Simulation summary

Task: estimate the HSE06 on r2SCAN+rVV10 geometries result for charge-compensated Sm-doped tetragonal ZrO₂ (P42/nmc) with Sm on 12.5% of cation sites and vacancies on 3.12% of O sites (stress-free, one quasi-random Zr28Sm4O62 cell) (remark: not checked against measurements; a more distorted form of the stress-free polar phase is lower; 4f levels left out).
Answer: highest occupied electronic level measured from that of the polar Pca2_1 structure, with energies lined up at the anions -0.05 eV and CBM position referenced to the CBM of the polar Pca21 phase, using anion alignment 0.45 eV

Task: estimate the HSE06 on r2SCAN+rVV10 geometries result for tetragonal (P42/nmc) ZrO2 with Al on 12.5% of the cation sites, Ge on 6.25% of the cation sites and compensating vacancies on 3.12% of the O sites (stress-free, one quasi-random Zr26Al4Ge2O62 cell) (remark: not checked against measurements; the polar phase is strongly distorted; the tetragonal cell is distorted, and is tetragonal only on average).
Answer: highest occupied electronic level measured from that of the polar Pca2_1 structure, with energies lined up at the anions 0.00 eV and CBM position referenced to the CBM of the polar Pca21 phase, using anion alignment 0.09 eV

Task: estimate the HSE06 on r2SCAN+rVV10 geometries result for Y-Ta co-doped Pbcn HfO₂ (3.12 cat.% Y, 3.12 cat.% Ta) (stress-free, one quasi-random Hf30YTaO64 cell) (remark: not checked against measurements).
Answer: highest occupied electronic level measured from that of the polar Pca2_1 structure, with energies lined up at the anions -0.38 eV and CBM position referenced to the CBM of the polar Pca21 phase, using anion alignment 0.24 eV

Task: estimate the HSE06 on r2SCAN+rVV10 geometries result for non-polar orthorhombic (Pbcn) HfO2 with Zn on 9.38% of the cation sites and compensating vacancies on 4.69% of the O sites (stress-free, one quasi-random Hf29Zn3O61 cell) (remark: not checked against measurements).
Answer: highest occupied electronic level measured from that of the polar Pca2_1 structure, with energies lined up at the anions -0.25 eV and CBM position referenced to the CBM of the polar Pca21 phase, using anion alignment -0.27 eV

Task: estimate the HSE06 on r2SCAN+rVV10 geometries result for monoclinic P21/c Hf₀.₅Zr₀.₅O₂ with 12.5% cation-site Y doping and 3.12% of O sites vacant for charge compensation (stress-free, one quasi-random Hf14Zr14Y4O62 cell) (remark: not checked against measurements).
Answer: highest occupied electronic level measured from that of the polar Pca2_1 structure, with energies lined up at the anions -0.03 eV and CBM position referenced to the CBM of the polar Pca21 phase, using anion alignment -0.18 eV

Task: estimate the HSE06 on r2SCAN+rVV10 geometries result for antipolar orthorhombic HfO₂ (space group Pbca) in which gadolinium and cerium substitute for 6.25% and 3.12% of the cations, respectively, and 1.56% of the oxygen sites are left empty to compensate (stress-free, one quasi-random Hf29Gd2CeO63 cell) (remark: not checked against measurements; 4f levels left out).
Answer: highest occupied electronic level measured from that of the polar Pca2_1 structure, with energies lined up at the anions -0.09 eV and CBM position referenced to the CBM of the polar Pca21 phase, using anion alignment 0.25 eV

Q: What does HSE06 on r2SCAN+rVV10 geometries give for antipolar orthorhombic (Pbca) HfO2 with Al on 12.5% of the cation sites, Ce on 6.25% of the cation sites and compensating vacancies on 3.12% of the O sites (stress-free, one quasi-random Hf26Al4Ce2O62 cell) (remark: not checked against measurements)?
A: The highest occupied electronic level measured from that of the polar Pca2_1 structure, with energies lined up at the anions is -0.03 eV and the CBM position referenced to the CBM of the polar Pca21 phase, using anion alignment is 0.01 eV.

Q: What does HSE06 on r2SCAN+rVV10 geometries give for antipolar orthorhombic (Pbca) Hf0.5Zr0.5O2 with La on 3.12% of the cation sites, Al on 3.12% of the cation sites and compensating vacancies on 1.56% of the O sites (stress-free, one quasi-random Hf15Zr15LaAlO63 cell) (remark: not checked against measurements)?
A: The highest occupied electronic level measured from that of the polar Pca2_1 structure, with energies lined up at the anions is -0.05 eV and the CBM position referenced to the CBM of the polar Pca21 phase, using anion alignment is 0.21 eV.

Q: What does HSE06 on r2SCAN+rVV10 geometries give for tetragonal (P42/nmc) ZrO₂ doped with Ge on 6.25% of the cation sites, plus uncompensated vacancies on 3.12% of the O sites (stress-free, one quasi-random Zr30Ge2O62 cell) (remark: not checked against measurements)?
A: The highest occupied electronic level measured from that of the polar Pca2_1 structure, with energies lined up at the anions is 0.35 eV and the CBM position referenced to the CBM of the polar Pca21 phase, using anion alignment is 0.52 eV.

Task: estimate the HSE06 on r2SCAN+rVV10 geometries result for non-polar orthorhombic (Pbcn) HfO2 with Al on 12.5% of the cation sites and compensating vacancies on 3.12% of the O sites, with the dopants filling adjacent cation planes in turn, normal to the polar phase's b axis (stress-free, Hf28Al4O62 cell) (remark: not checked against measurements).
Answer: highest occupied electronic level measured from that of the polar Pca2_1 structure, with energies lined up at the anions -0.23 eV and CBM position referenced to the CBM of the polar Pca21 phase, using anion alignment -0.12 eV

Task: estimate the HSE06 on r2SCAN+rVV10 geometries result for non-polar orthorhombic (Pbcn) HfO2 with Sn on 6.25% of the cation sites and uncompensated vacancies on 1.56% of the O sites (stress-free, one quasi-random Hf30Sn2O63 cell) (remark: not checked against measurements).
Answer: highest occupied electronic level measured from that of the polar Pca2_1 structure, with energies lined up at the anions -0.29 eV and CBM position referenced to the CBM of the polar Pca21 phase, using anion alignment 0.24 eV

Q: What does HSE06 on r2SCAN+rVV10 geometries give for In+Nb co-substituted HfO₂ with the tetragonal P42/nmc structure (cation-site fractions: 6.25% In, 6.25% Nb) (stress-free, one quasi-random Hf28In2Nb2O64 cell) (remark: not checked against measurements; the tetragonal cell is distorted, and is tetragonal only on average)?
A: The highest occupied electronic level measured from that of the polar Pca2_1 structure, with energies lined up at the anions is -0.07 eV and the CBM position referenced to the CBM of the polar Pca21 phase, using anion alignment is -0.02 eV.

Q: What does HSE06 on r2SCAN+rVV10 geometries give for antipolar orthorhombic (Pbca) ZrO2 with La on 6.25% of the cation sites, Ti on 3.12% of the cation sites and compensating vacancies on 1.56% of the O sites (stress-free, one quasi-random Zr29La2TiO63 cell) (remark: not checked against measurements)?
A: The highest occupied electronic level measured from that of the polar Pca2_1 structure, with energies lined up at the anions is -0.04 eV and the CBM position referenced to the CBM of the polar Pca21 phase, using anion alignment is 0.04 eV.

Q: What does HSE06 on r2SCAN+rVV10 geometries give for Lu+Nb co-substituted HfO₂ with the tetragonal P42/nmc structure (cation-site fractions: 3.12% Lu, 3.12% Nb) (stress-free, one quasi-random Hf30LuNbO64 cell) (remark: not checked against measurements)?
A: The highest occupied electronic level measured from that of the polar Pca2_1 structure, with energies lined up at the anions is -0.15 eV and the CBM position referenced to the CBM of the polar Pca21 phase, using anion alignment is 0.17 eV.

Task: estimate the HSE06 on r2SCAN+rVV10 geometries result for Hf₀.₇₅Zr₀.₂₅O₂ in the tetragonal P42/nmc phase (stress-free, one quasi-random Hf24Zr8O64 cell) (remark: not checked against measurements).
Answer: highest occupied electronic level measured from that of the polar Pca2_1 structure, with energies lined up at the anions -0.19 eV and CBM position referenced to the CBM of the polar Pca21 phase, using anion alignment 0.11 eV

Q: What does HSE06 on r2SCAN+rVV10 geometries give for nonpolar orthorhombic Pbcn HfO₂ co-doped with 6.25 cat.% Y and 3.12 cat.% Ce and charge-compensated by vacancies on 1.56% of the oxygen sites (stress-free, one quasi-random Hf29Y2CeO63 cell) (remark: not checked against measurements)?
A: The highest occupied electronic level measured from that of the polar Pca2_1 structure, with energies lined up at the anions is -0.29 eV and the CBM position referenced to the CBM of the polar Pca21 phase, using anion alignment is 0.21 eV.